r2SCAN run on N substituting for O, with H added, near the a-Al2O3/a-InGaZnO4 interface, 6.6 Å into the amorphous InGaZnO4 from interface 2 (remark: one site in one model; the passivant doesn't stay bonded at the defect; its depth differs with its charge; this method missed its lab check) finished: O-H bond length (charge state +6) = 0.976 Å, harmonic O-H stretch wavenumber (charge state +6) = 3555 cm-1, anharmonic O-H stretch wavenumber (charge state +6) = 3341 cm-1, harmonic O-D stretch wavenumber (charge state +6) = 2588 cm-1, anharmonic O-D stretch wavenumber (charge state +6) = 2475 cm-1